DFT results

compound, space group, system, method, average nearest-neighbor outward relaxation at the defect site [angstrom], maximum host-atom displacement Δr_max [angstrom]
MgSc4In3, Pmma, "neutral Sc vacancy (site 1 of 2), 32-atom cell", DFT (r2SCAN), -0.048, 0.095
Hf2TiPd4As4, P1, "neutral Hf-on-As antisite (next to 2 Hf, 4 Pd and 2 Ti), 33-atom cell", DFT (r2SCAN), -0.122, 0.208
Hf5Ta2C7, P-1, "neutral C vacancy (next to 5 Hf and 1 Ta), 28-atom cell", DFT (r2SCAN), 0.087, 0.160
monoclinic GeSi₂, P2/m, "neutral Ge monovacancy (V_Ge) (site 1 of 2), calculated in a cell of 48 atoms", DFT (r2SCAN), -0.185, 0.236
tetragonal ZnCd₆MgSe₈, P4̄2m, "neutral Cd monovacancy (V_Cd) (site 1 of 3), calculated in a cell of 32 atoms", DFT (r2SCAN), -0.130, 0.138
trigonal MnCa₂Br₆, P3̄1m, "neutral Br monovacancy (V_Br), calculated in a cell of 27 atoms", r²SCAN+rVV10, -0.059, 0.155
Mg2Pb3S5, C2/m, "neutral Pb vacancy (site 2 of 2), 40-atom cell", DFT (r2SCAN), 0.031, 0.125
orthorhombic PtNa₂Te₂, Cmc2₁, "neutral Na monovacancy (V_Na) (7-fold site), calculated in a cell of 30 atoms", DFT (r2SCAN), -0.006, 0.161